{"formula": "OsScGe", "sg": "P-62m, No. 189", "xc": "r²SCAN", "Vzz(Os) [×10²¹ V/m²]": 23.4, "ηQ(Os)": 0.33}
{"formula": "BiNa", "sg": "P4/mmm, No. 123", "xc": "r2SCAN+rVV10", "visible transmittance T_vis at a film thickness of 10 nm [%]": 53}
{"formula": "RuIrPd2", "sg": "R3m", "xc": "r²SCAN", "Ir quadrupolar coupling constant CQ (absolute value) [MHz]": 131, "Ir NQR frequency ν_NQR (highest line) [MHz]": 65.6}
{"formula": "Y2Co3Ge", "sg": "R-3m", "xc": "r2SCAN + SOC", "orbital contribution to the Y magnetic moment with spins oriented along the a axis [Bohr magnetons]": -0.018}
{"formula": "GaHg₂CuSe₄", "sg": "I-42m, No. 121", "xc": "GW (G0W0 from HSE06)", "calculated band gap [eV]": 0.65}
{"formula": "Zn₄IrNi₅", "sg": "P4/mmm, No. 123", "case": "193Ir Mössbauer resonance", "xc": "r²SCAN", "QS(Ir) [mm/s]": 0.24, "Vzz(Ir) [×10²¹ V/m²]": 1.54, "ηQ(Ir)": 0.00}
{"formula": "Li3Cr3GeO8", "sg": "R-3m", "xc": "r²SCAN", "Weiss temperature [K]": -256}
{"formula": "Pt₅PdNi₆", "sg": "Immm, No. 71", "xc": "r2SCAN + SOC", "magneto-crystalline anisotropy energy density K_MCA [MJ/m³]": 2.18, "MCA energy [meV per magnetic atom]": 0.36, "magnetocrystalline anisotropy field μ₀H_A [T]": 9.5, "hardness parameter κ": 2.88, "upper limit of the energy product [kJ/m³]": 66}
{"formula": "Pt7Zn12", "sg": "Pbam", "xc": "r²SCAN", "visible transmittance T_vis at a film thickness of 10 nm [%]": 35}
{"formula": "InZnPtRh", "sg": "Pmmm, No. 47", "xc": "r²SCAN", "Vzz(Pt) [×10²¹ V/m²]": 20.6, "ηQ(Pt)": 0.19}
{"formula": "CoY₂S", "sg": "Cmcm, No. 63", "xc": "r2SCAN + SOC", "magneto-crystalline anisotropy energy density K_MCA [MJ/m³]": 0.065, "MCA energy [meV per magnetic atom]": 0.035}
{"formula": "HfZr3Mn8", "sg": "R3m", "xc": "r2SCAN + SOC", "magneto-crystalline anisotropy energy density K_MCA [MJ/m³]": 0.22, "MCA energy [meV per magnetic atom]": 0.033, "magnetocrystalline anisotropy field μ₀H_A [T]": 2.0, "hardness parameter κ": 1.87, "upper limit of the energy product [kJ/m³]": 15}
{"formula": "I-42m Cu2CdSnS4(001) on P-43m Cu3VS4(100)", "xc": "r2SCAN+rVV10", "interface separation energy [J m⁻²]": 0.76, "interface dipole [eV]": -0.50}
{"formula": "Cr3Co2Ga2", "sg": "R3m", "xc": "r2SCAN + SOC", "magneto-crystalline anisotropy energy density K_MCA [MJ/m³]": -0.26, "MCA energy [meV per magnetic atom]": -0.029}
{"formula": "TaLi₇O₆", "sg": "R3, No. 146", "xc": "r²SCAN", "square root of the per-axis mean-square displacement (MSD) of Li at 0 K [Å]": 0.080, "square root of the per-axis mean-square displacement (MSD) of Ta at 0 K [Å]": 0.028, "square root of the per-axis mean-square displacement (MSD) of O at 0 K [Å]": 0.055}
{"formula": "Nb₂TiO₇", "sg": "Cm, No. 8", "xc": "r2SCAN + SOC", "remark": "The holes are so heavy that they may hop rather than move in bands, which the calculation assumes", "intrinsic Seebeck coefficient at 900 K with DOS scattering [μV/K]": -1034}